Task: estimate the PBEsol result for HfZrTi2O8 (I-4).
Answer: mh* (harmonic average over directions) 1.650 m_e

Q: What does r2SCAN give for MgAlGaHfO6 (R3) (remark: doubtful)?
A: The mh* (harmonic average over directions) is 2.758 m_e.

Task: estimate the LDA result for a 2D sheet of Bi2Sb2STe5 (P2/m) (2 layers thick) (remark: doubtful).
Answer: mh* (harmonic average over directions) 0.328 m_e

Task: estimate the rev-vdW-DF2 result for Pt2HfSe4TeS (P1).
Answer: mh* (harmonic average over directions) 0.776 m_e

Q: What does r2SCAN give for Au2Sc2Ba2Te5Se (Pm) (remark: doubtful: the gap is so narrow that the bands may be inverted)?
A: The mh* (harmonic average over directions) is 0.339 m_e.

Q: What does optPBE-vdW give for Al3GaIn3N7 (Cm) (remark: doubtful)?
A: The mh* (harmonic average over directions) is 0.870 m_e.

Q: What does TM give for Ag2La2CaSrTe6 (Pm)?
A: The mh* (harmonic average over directions) is 0.408 m_e.

Task: estimate the rev-vdW-DF2 result for Hg4SeS3 (Pm).
Answer: mh* (harmonic average over directions) 0.719 m_e

Task: estimate the MVS result for In2Cd2AgNaS6 (Pm).
Answer: mh* (harmonic average over directions) 0.704 m_e

Q: What does rVV10 give for TeAsCl (P63mc)?
A: The mh* (harmonic average over directions) is 0.599 m_e, the Voigt–Reuss–Hill shear modulus is 18.48 GPa, the Hill-averaged Young's modulus is 46.95 GPa, the c11 is 70.43 GPa and the c12 is 24.61 GPa.

Task: estimate the r2SCAN result for CuBaSbSe3 (P21/m) (remark: doubtful).
Answer: mh* (harmonic average over directions) 1.407 m_e

Task: estimate the MS0 result for SnInS2Br (P21/m).
Answer: mh* (harmonic average over directions) 1.687 m_e

Q: What does GLLB-SC give for As2Se3 (arsenic triselenide) (P-3m1)?
A: The mh* (harmonic average over directions) is 0.465 m_e.

Task: estimate the PBEsol result for SrSc2O4 (Cmcm) (remark: doubtful).
Answer: mh* (harmonic average over directions) 1.388 m_e

Task: estimate the r2SCAN result for CsAsS3 (Immm) (remark: doubtful).
Answer: mh* (harmonic average over directions) 1.350 m_e

Task: estimate the PBEsol result for AcAt3 (P63/m).
Answer: mh* (harmonic average over directions) 0.415 m_e, Voigt–Reuss–Hill shear modulus 11.14 GPa, Hill-averaged Young's modulus 28.64 GPa, c11 31.66 GPa and c12 11.87 GPa